Simulation summary

At the HSE06 hybrid DFT level, a (001) slab of Ti₂Pd₅ in C2/c (film thickness 7.1 Å) (remark: doubtful: it includes the strain energy of another functional's geometry) shows a surface energy of 1.73 J/m2.
At the r²SCAN+D3(BJ) level, a (101̄0) slab of Sc₃AgAl₃Ge₂ in P6̄2m (film thickness 17.5 Å) shows a surface energy of 1.44 J/m2.
According to r²SCAN+SOC, a (110) slab of YZn₂Ge₂ in Cmcm (film thickness 7.8 Å) has a surface energy of 1.14 J/m2.
According to r2SCAN meta-GGA, a (100) slab of Y₅SiSe₄ in I4/m (film thickness 9.0 Å) has a surface energy of 1.01 J/m2.
According to HSE06 hybrid DFT, a (100) slab of Ti₅WZn₂ in I4/mmm (film thickness 9.0 Å) (remark: doubtful: it includes the strain energy of another functional's geometry) has a surface energy of 2.16 J/m2.
At the MS-B86bl level, the (110) surface of NbV5W4 in P4/mmm (4.3 Å film) (remark: doubtful: it includes the strain energy of another functional's geometry) shows a surface energy of 3.00 J/m2.
At the SevenNet-0 (machine-learned potential) level, a (100) slab of YPtAu₂ in I4/mmm (film thickness 6.1 Å) shows a surface energy of 1.07 J/m2.
At the r2SCAN meta-GGA level, the (001) surface of YInO3 in Pnma (5.5 Å film) shows a surface energy of 1.45 J/m2.
At the rev-vdW-DF2 level, a (110) slab of Mg₅PdAg₄ in P4/mmm (film thickness 9.2 Å) (remark: doubtful: it includes the strain energy of another functional's geometry) shows a surface energy of 1.04 J/m2.
According to HSE06 hybrid DFT, a (111) slab of RhNi₃ in Pm3̄m (film thickness 8.2 Å) (remark: doubtful: it includes the strain energy of another functional's geometry) has a surface energy of 1.16 J/m2.
According to r2SCAN meta-GGA, a (001) slab of MnSi₂ in I4/mmm (film thickness 11.0 Å) (remark: doubtful) has a surface energy of 2.15 J/m2.
At the optB88-vdW level, the (100) surface of Ti2Pd2Ag in P4/mbm (7.4 Å film) (remark: doubtful: it includes the strain energy of another functional's geometry) shows a surface energy of 1.99 J/m2.
At the r2SCAN meta-GGA level, the (10-10) surface of UPdIn in P-62m (6.2 Å film) (remark: doubtful: it includes the strain energy of another functional's geometry) shows a surface energy of 1.29 J/m2.
At the MACE-MPA-0+D3(BJ) (machine-learned potential) level, a (110) slab of B₂CS in I4̄2d (film thickness 5.8 Å) shows a surface energy of 1.15 J/m2.
At the HSE06 hybrid DFT level, a (101̄0) slab of RhPd₂In₆ in P3̄m1 (film thickness 7.8 Å) (remark: doubtful: it includes the strain energy of another functional's geometry) shows a surface energy of 0.99 J/m2.
According to DFT-LDA, a (100) slab of Sc₂Cu₂In in P4/mbm (film thickness 7.1 Å) (remark: doubtful: it includes the strain energy of another functional's geometry) has a surface energy of 1.73 J/m2.